DFT results

self-trapped holes (a peroxide at charge +2) in amorphous In-Ga oxide (In:Ga = 1:2), on atoms within a few Å of an O site at the top of the valence band, originally bonded to Ga at 1.80 Å, In at 2.13 Å, In at 2.20 Å; HSE06 (relaxed in HSE06) (remark: a learned potential made the glass; not checked against measurements, and a related check on crystals missed; one site in one model); (2+/0) level's depth below the conduction band minimum 1.71 eV; (2+/+) level's depth below the conduction band minimum 1.37 eV; (+/0) level's depth below the conduction band minimum 2.05 eV; (2+/0) level relative to the valence band maximum 1.20 eV; (2+/+) level relative to the valence band maximum 1.54 eV; (+/0) level relative to the valence band maximum 0.86 eV
interstitial H in a-InGaZnO₄ at a reduced density of 5.53 g/cm³, 168-atom sample no. 7; r2SCAN + transition-state theory (remark: a learned potential made the glass; not checked against measurements); H/D diffusivity ratio, DH/DD, at 100 °C 2.7; H/D diffusivity ratio, DH/DD, at 200 °C 2.2; H/D diffusivity ratio, DH/DD, at 300 °C 1.9; H/D diffusivity ratio, DH/DD, at 400 °C 1.7